the gas-phase reaction Lu(OMe)3 → LuH(OMe)2 + HCHO | CCSD(T)//PBE0-D3(BJ) (remark: not checked against measurements) | enthalpy change of the reaction at 298 K 251.2 kJ mol⁻¹
HCl adsorbed on bare IrO2(110), coverage 0.83 per nm², intact | r2SCAN+rVV10 (remark: this method missed its lab check; the search probably missed a loosely bound state; distant slab atoms move, so it may depend on the cell's size; the thin slab distorts; at best metastable, as a reacted form is lower in r2SCAN+rVV10; a bond of the surface opens) | E_ads (negative for stable adsorption) 3.26 eV
the reaction Si2* → 2 Si* on Si-terminated CoSi2(111) | r2SCAN+rVV10//rev-vdW-DF2 (remark: not checked against measurements) | ΔE of reaction with adsorbates at infinite separation -0.39 eV
the reaction cyclo[CH2CHCHCH2CHCHCHCH]* + O* → cyclo[CH2CHCHCHCHCHCHCH]* + OH* on Cu(111) | RPBE//rev-vdW-DF2 (remark: not checked against measurements) | ΔE of reaction with adsorbates at infinite separation -0.59 eV
YF3(010) surface, reaction Y* + F* + HNMe2(g) → Y(NMe2)* + HF(g) at a top Y atom (originally bonded to 8 F), 1.66 nm^2 surface supercell | rev-vdW-DF2//r2SCAN+rVV10 (remark: not checked against measurements) | energy change on ligand uptake 1.42 eV
zincblende Si0.5Ge0.5 [F-43m, No. 216], migration of the hafnium interstitial, an ordered alloy, path: the lowest for long-range travel, charge +1 | r2SCAN meta-GGA (remark: a change of spin could lower the barrier; a rival form or path lies close; not checked against measurements) | energy barrier to migration with the cell volume changed hydrostatically by -1.5% 2.234 eV | energy barrier to migration with the cell volume changed hydrostatically by +1.5% 2.047 eV | migration energy at -2% biaxial strain in the (001) plane for the most favorable orientation 2.229 eV | migration energy at +2% biaxial strain in the (001) plane for the most favorable orientation 1.908 eV | lowest migration barrier over all orientations with uniaxial stress along [110] giving -1% strain 2.145 eV | lowest migration barrier over all orientations with uniaxial stress along [110] giving +1% strain 2.072 eV
Co1 Nb4 P1 [P4/mcc, No. 124], structure optimized with r2SCAN | r2SCAN + spin-orbit coupling + Boltzmann transport with a constant mean free path (remark: the same calculation in r2SCAN missed its lab check; the mean Hall coefficient's sign depends on the scattering that is assumed) | ordinary low-field Hall coefficient R_H for B ∥ a at 295 K (negative for electrons) -1.12 ×10⁻¹⁰ m³/C | ordinary Hall coefficient R_0 in the low-field limit (T = 295 K, H ∥ c, negative for electrons) 3.92 ×10⁻¹⁰ m³/C | ordinary Hall coefficient R_0 in the weak-field limit at 295 K, averaged over directions (negative for electron-like carriers) 0.563 ×10⁻¹⁰ m³/C
monoclinic ZrO2 [P21/c], Cr on Zr's site, net spin 1 μB at charge +1 and 2 μB at charge 0 | HSE06 hybrid DFT (remark: such barriers missed their lab check, and real ones can be far lower) | activation barrier for capture of an electron at charge +1, Marcus model 2.12 eV
substitutional F at the O site in a-InGaZnO with In:Ga:Zn = 4:1:1, oxygen position formerly bound to one zinc (1.96 Å) and three indium atoms (2.09, 2.14, 2.20 Å) | r2SCAN meta-GGA (remark: a learned potential made the glass; not checked against measurements; one site in one model; in a larger cell the conduction band may take its electrons) | E_CBM - E(+1/−1) -1.54 eV
conversion of [GeF4(OH)2]²⁻ and HF to [GeF5(OH)]²⁻ and H2O in the aqueous phase | ωB97M-V/C-PCM//B3LYP-D4 with no outer waters (remark: not checked against measurements, and ωB97M-V/SMD's mean absolute error on binding constants is 8.1 log units) | common logarithm of the reaction equilibrium constant at 25 °C 10.1
TiN(001)/a-HfO2/TiN(001) stack with 5.2 extra O atoms per nm², O atom (bonded to 3 Hf at 2.03 to 2.16 Å; 2.2 Å from the defect's centre; 4.1 Å into the amorphous HfO2 from the electrode's outer plane) at an O vacancy (4.2 Å into the amorphous HfO2 from the electrode's outer plane) in a stack | r2SCAN ΔSCF (remark: atoms' shifts narrowly missed their lab check; one small model of the interface; the stack has a lower, rebuilt form; includes a wider rearrangement of the stack; the oxide's binding energies are probably too high) | O 1s core-electron binding energy (CEBE) from the Fermi level, with one-line calibration to experiment 530.56 eV
W(110) (clean surface), C atom (in C8H10O2Ru; bonded to O and Ru, and to 3 W of the surface; C-O 1.38 Å, C-Ru 2.10 Å, C-surface W 2.05 to 2.33 Å) of reacted tricarbonyl(2,3-dimethylbutadiene)ruthenium (split into C8H10O2Ru (on W) and CO (on W)), surface coverage 0.88 nm⁻² | r2SCAN ΔSCF on r2SCAN+rVV10 geometries (remark: not checked against measurements; other products may be lower) | C 1s core-level shift (work function of the adsorbate-free surface added) with respect to C bound to O and Ru in gaseous Ru(dmbd)(CO)3 -3.71 eV | initial-state part of the C 1s shift (relative to C bonded to O and Ru in gaseous Ru(dmbd)(CO)3, after adding the adsorbate-free surface's work function) -0.22 eV | final-state (screening) part of the C 1s shift (relative to C bonded to O and Ru in gaseous Ru(dmbd)(CO)3, after adding the adsorbate-free surface's work function) -3.49 eV
amorphous phase of In-Ga-Zn-O with 4:2:3 cation stoichiometry, O atom (neighbours In at 2.10 Å (which has 5 O), In at 2.11 Å (5 O), In at 2.17 Å (6 O); H at 2.09 Å; 2.09 Å from the defect) at interstitial H (charge 0; as H on metal; nearest metals Zn at 1.8 Å, Ga at 2.6 Å, Zn at 2.8 Å, In at 2.8 Å and In at 3.1 Å) | LAK on r2SCAN geometries (remark: a learned potential made the glass; the structure isn't a minimum in HSE06; this form is never the stable one in HSE06) | ¹⁷O isotropic hyperfine coupling constant -53.5 MHz | smallest-magnitude principal value of the ¹⁷O hyperfine tensor -36.3 MHz | oxygen-17 principal hyperfine parameter A of intermediate magnitude -36.5 MHz | oxygen-17 principal hyperfine parameter A of largest magnitude -87.7 MHz
silicon, silver in an interstitial position | r2SCAN with HSE06 band edges + a hydrogenic model with r2SCAN's band mass (remark: a lower state may be missing; less sure for a partly filled d or f shell) | E(+1/0) - E_VBM 1.11 eV | donor ionization energy (+1/0) 0.03 eV
non-crystalline SiOₓ of composition x = 1.75 (Si40O70 cell), one H2 molecule, in the ring of 7 Si and 6 O forming one cell's limiting constriction, whose centre lies 2.45 Å from the nearest atom of the undistorted network, shortest contact 2.58 Å for H···O | r2SCAN+rVV10 (remark: not checked against measurements; the glass is a bond-switching model) | E_TS − E_gas for permeation (TS: highest point of the easiest path through the glass, gas: free-gas reference state) 0.10 eV | diffusion energy barrier ΔE_diff (top of the easiest pathway through the glass, with the lowest-energy site as zero) 0.23 eV | zero-point energy correction to the permeation barrier 0.08 eV
Rh(111) (clean surface), O atom (in O2; bonded to O, and to 2 Rh of the surface) of reacted O3 (split into O (on Rh) and O2 (on Rh)), surface coverage 1.01 nm⁻² | RPBE ΔSCF on r2SCAN+rVV10 geometries (remark: other products may be lower) | O 1s core-level binding energy (CLBE, Fermi-level reference, aligned to one measured peak) 531.42 eV
4 atomic planes of hcp Ti(0001) sandwiched between two fcc Rh(111) electrodes, written from the bottom layer up, lattice-matched with 16:13:16 surface cells, strains up to 1%, close-packed rows misoriented by 14° at the lower interface and 14° at the upper, upper lead in the same crystal orientation as the lower | r2SCAN meta-GGA (remark: an idealized interface) | interlayer distance between Ti and the upper Rh 2.10 angstrom | d_min(Ti–Rh) at the top Ti/Rh interface 2.28 angstrom
β-Si3N4(10-10) with 4.5 NH2 and 4.5 NH per nm², band of the scissor of NH2 bonded to Si (6 modes per cell), 1.3 nm² cell | DFT (PBEsol) (remark: not checked against measurements) | IR intensity per cell with the field normal to the surface 110 km/mol
orthorhombic Hf0.5Zr0.5O2(100) film on an amorphous SiO2 substrate, O atom (bonded to 2 Zr at 2.10 to 2.20 Å and 2 Hf at 2.28 to 2.42 Å; 2.1 Å from the defect's centre; 2.5 Å into the orthorhombic Hf0.5Zr0.5O2 from the interface) at an O vacancy (charge +2; 3.0 Å into the orthorhombic Hf0.5Zr0.5O2 from the interface) in a stack | r2SCAN ΔSCF on HSE06 geometries (remark: atoms' shifts narrowly missed their lab check; one small model of the interface; the alloy is an ordered stand-in) | core-level O 1s binding-energy shift (relative to the mean line inside the orthorhombic Hf0.5Zr0.5O2 without the defect) 0.61 eV
RP Sr2TiO4, relaxed to zero stress | DFT-LDA (remark: not checked against measurements) | energy relative to 1 perovskite SrTiO3 + 1 rock-salt SrO -190.1 meV per formula unit
adsorbate-free anatase TiO2(101), ordered monolayer of the amine C10H6F17N (R-NH2 → RNH2*, R = 1H,1H,2H,2H-perfluorodecyl) | optB88-vdW on rev-vdW-DF2 geometries (remark: this kind of calculation missed its lab check) | optimal packing density among 2.07, 2.58 and 3.45 (lowest energy per molecule) 2.07 molecules/nm²
4H-silicon carbide, iron in an interstitial position, 4H polytype, charge +1, spin 3/2, about C3v symmetry, nucleus: Si with 4 C at 1.88 to 1.90 Å, 3.87 Å from the atom with the most spin, mean of 3 alike | DD-PBE0 on HSE06 geometries | net spin within the atom's Voronoi cell 0.011 electrons
amorphous phase of In-Ga-Zn-O with 1:1:2 cation stoichiometry, O atom (bonded to 2 In and 2 Zn; 3.83 Å from the defect) at an O vacancy (charge 0; the missing O was bonded to 1 In, 1 Ga and 2 Zn; nearest metals Zn at 1.6 Å, In at 1.9 Å, Zn at 2.3 Å, Ga at 2.5 Å and Zn at 3.2 Å) | r2SCAN meta-GGA (remark: not checked against measurements; a learned potential made the glass; it may ionize in a larger cell; includes a lasting rearrangement of the glass; with the core hole its sign may differ) | O 1s binding energy shift in the initial-state approximation, relative to the O mean in the pristine film 0.03 eV | defect-induced initial-state shift in the O 1s binding energy of the same atom -0.12 eV
polar orthorhombic Hf0.5Zr0.5O2 whose cation sites are 6.25% Al and 3.12% Ce, with 1.56% of the O sites vacant to compensate, fully relaxed at zero stress, one Zr15Hf14Al2CeO63 special quasirandom structure, uniform switching path that exchanges the polar and spacer layers | r2SCAN+rVV10 | average volume per cation in the transition-state structure 33.50 Å3 | calculated bandgap energy (at the transition state) 2.05 eV